r²SCAN run on MnGaGe [P4/nmm] finished: enthalpy of formation = -0.12 eV per atom
r²SCAN run on Sr₆Ru₅O₁₈ [P2₁/c] finished: enthalpy of formation = -2.08 eV per atom
r²SCAN run on Ge₁₀O₁₇ [P1] finished: enthalpy of formation = -1.63 eV per atom
r²SCAN run on Hf₁₇Ge₁₈ [P2₁] finished: enthalpy of formation = -0.64 eV per atom